r²SCAN+rVV10 run on MnNiSn(11-20) [No. 194], 6.5 Å slab finished: density of states within about 0.2 eV of the Fermi energy = 0.562 states/eV per atom, spin polarization near the Fermi level = -27.10 %, maximum atom-resolved spin moment = 4.176 Bohr magnetons
DFT (PBEsol) run on Zr3O, slab cut parallel to the (11-20) plane, approx. thickness 11 Å, Ti instead of the outermost Zr finished: density of states within about 0.2 eV of the Fermi energy = 0.962 states/eV per atom, spin polarization near the Fermi level = 18.74 %, maximum atom-resolved spin moment = 0.828 Bohr magnetons
HSE12 run on Sc3RhGa3Si2 [P-62m], (10-10) surface, 22.6 Å film finished: density of states within about 0.2 eV of the Fermi energy = 0.227 states/eV per atom
HSE06 hybrid DFT run on Pd8AgZn2, slab cut parallel to the (010) plane, about 10 Å thick, orientation given in the ordered crystal's axes, with platinum in place of the outermost palladium finished: density of states within about 0.2 eV of the Fermi energy = 0.667 states/eV per atom
HSE06 hybrid DFT run on WFe2Ni(100) [No. 119], 7.2 Å slab finished: density of states within about 0.2 eV of the Fermi energy = 0.351 states/eV per atom, spin polarization near the Fermi level = -30.63 %, maximum atom-resolved spin moment = 3.329 Bohr magnetons
DFT (PBEsol) run on V3Mo4(100) [No. 139], 4.6 Å slab finished: density of states within about 0.2 eV of the Fermi energy = 1.229 states/eV per atom
HSE06 hybrid DFT run on La5P4S [I4/mmm], (110) surface, 11.9 Å film finished: density of states within about 0.2 eV of the Fermi energy = 0.188 states/eV per atom
DFT-LDA run on Au2Ga2Sb(0001) [No. 194], 6.4 Å slab finished: density of states within about 0.2 eV of the Fermi energy = 0.391 states/eV per atom
HSE06 hybrid DFT run on MoCu(110) [No. 123], 9.0 Å slab finished: density of states within about 0.2 eV of the Fermi energy = 0.811 states/eV per atom
HSE06 hybrid DFT run on Nb2IrPdSi2(010) [No. 26], 14.6 Å slab finished: density of states within about 0.2 eV of the Fermi energy = 0.471 states/eV per atom
HSE12s run on FePd2Zn(110) [No. 123], 5.9 Å slab finished: density of states within about 0.2 eV of the Fermi energy = 0.260 states/eV per atom, spin polarization near the Fermi level = 4.45 %, maximum atom-resolved spin moment = 3.646 Bohr magnetons
DFT (PBEsol) run on PtCu4, slab cut parallel to the (001) plane, approx. thickness 7 Å, Fe instead of the outermost Cu finished: density of states within about 0.2 eV of the Fermi energy = 0.840 states/eV per atom, spin polarization near the Fermi level = -59.16 %, maximum atom-resolved spin moment = 2.962 Bohr magnetons
HSE06 hybrid DFT run on Sc4PtCu2Al [R-3m] finished: density of states within about 0.2 eV of the Fermi energy = 0.578 states/eV per atom
WC run on ZrRhAs(010) [No. 62], 3.9 Å slab finished: density of states within about 0.2 eV of the Fermi energy = 0.754 states/eV per atom
DFT (PBEsol) run on TaWC2, slab cut parallel to the (11-20) plane, thickness ≈ 7 Å finished: density of states within about 0.2 eV of the Fermi energy = 0.562 states/eV per atom
r2SCAN meta-GGA run on Ti3ZnN [P63/mmc], (10-10) surface, 19.6 Å film finished: density of states within about 0.2 eV of the Fermi energy = 0.566 states/eV per atom
r²SCAN-L run on scandium monogermanide (ScGe), slab cut parallel to the (001) plane, approx. thickness 10 Å, Lu instead of the outermost Sc finished: density of states within about 0.2 eV of the Fermi energy = 0.676 states/eV per atom
DFT (PBEsol) run on BaIr2BAs [I4mm], (100) surface, 11.9 Å film finished: density of states within about 0.2 eV of the Fermi energy = 0.385 states/eV per atom
r²SCAN+SOC run on Ta3TiVC5 [No. 107] finished: density of states within about 0.2 eV of the Fermi energy = 0.389 states/eV per atom
rMGGAC run on half-Heusler MgPdSb(110) [No. 216], 11.1 Å slab finished: density of states within about 0.2 eV of the Fermi energy = 0.378 states/eV per atom
HSE06 hybrid DFT run on ScPd7Ge2 [No. 139] finished: density of states within about 0.2 eV of the Fermi energy = 0.266 states/eV per atom
r2SCAN meta-GGA run on L12 Ni3Ge(111) [No. 221], 6.1 Å slab finished: density of states within about 0.2 eV of the Fermi energy = 1.158 states/eV per atom
r2SCAN meta-GGA run on BaSrIn(110) [No. 216], 5.8 Å slab finished: density of states within about 0.2 eV of the Fermi energy = 1.701 states/eV per atom
WC run on V4Cr2Mn3(10-11) [No. 164], 12.6 Å slab finished: density of states within about 0.2 eV of the Fermi energy = 0.860 states/eV per atom
r2SCAN meta-GGA run on dinickel silicide (Ni2Si) [No. 59] finished: density of states within about 0.2 eV of the Fermi energy = 0.368 states/eV per atom
r2SCAN meta-GGA run on Sc6PdSi2(10-10) [No. 189], 6.3 Å slab finished: density of states within about 0.2 eV of the Fermi energy = 1.002 states/eV per atom
HSE06 hybrid DFT run on Pd6Ag2B(111) [No. 225], 13.9 Å slab finished: density of states within about 0.2 eV of the Fermi energy = 0.211 states/eV per atom
r²SCAN+SOC run on LaPdAuGe2 [No. 129] finished: density of states within about 0.2 eV of the Fermi energy = 0.381 states/eV per atom
r2SCAN meta-GGA run on Hf5NbRu4 [No. 123] finished: density of states within about 0.2 eV of the Fermi energy = 0.432 states/eV per atom
r²SCAN+SOC run on Ta2WN3(11-20) [No. 187], 4.4 Å slab finished: density of states within about 0.2 eV of the Fermi energy = 0.768 states/eV per atom
r2SCAN meta-GGA run on TiNb(101) [No. 129], 11.6 Å slab finished: density of states within about 0.2 eV of the Fermi energy = 1.515 states/eV per atom
HSE12s run on Pd4Au3Sn(100) [No. 139], 6.3 Å slab finished: density of states within about 0.2 eV of the Fermi energy = 0.267 states/eV per atom